- In3ClF2 [P4/nmm]: HSE06 assured hole density-of-states effective mass (HSE06) 3.55 mₑ